{"compound": "Bi₃In₄", "space_group": "R3̄, rhombohedral", "method": "r2SCAN+rVV10", "hyperbolic bandwidth [eV]": 0.00, "average interband contribution to Im(ε) in the 800–2500 nm range": 73}